Within mBJ, PbCaSr (Pnma) (under +1.2% shear between [010] and [001]) is found to have a computed electronic band gap of 0.66 eV.